{"compound": "orthorhombic K4S3Cl2", "space_group": "Cmc2_1", "method": "r2SCAN", "ε∞ (r2SCAN)": 3.02}